Computed values

Li₃SiS (R-3m) was studied in hybrid DFT (HSE06), where its calculated least direct gap equals 1.79 eV.

Within hybrid DFT (HSE06), barium erbium niobate (Ba₂ErNbO₆) (I4/m) (remark: 4f levels left out) is found to have a calculated least direct gap of 4.56 eV and a calculated band gap with spin-orbit coupling of 4.52 eV.

Hf₃MoO₉ (P-1) was studied in hybrid DFT (HSE06), where its calculated least direct gap equals 4.12 eV.

Within hybrid DFT (HSE06), KCuS₄ (C2/c) is found to have a calculated least direct gap of 2.67 eV, a density of 2.55 g/cm³ and an energy above competing phases of 59 meV/atom.